First-principles data

Calculations on an inhibitor layer of 2,2,6,6-tetramethyl-3,5-heptanedione (enol) (bound by Hthd → C11H19O2* + ½ H2) on bare (0001) face of ruthenium (1.57 nm² supercell, coverage of 0.6 molecules/nm²) with r²SCAN+rVV10 yield a mean surface-adsorbate C-Ru bond length of 2.30 angstrom, a mean surface-adsorbate O-Ru bond length of 2.17 angstrom, a mean fragment charge (Bader) for the largest adsorbed piece of a molecule of -1.14 e and a supercell dipole moment change from the uninhibited surface, positive when the positive end points to the vacuum of 0.86 e Å.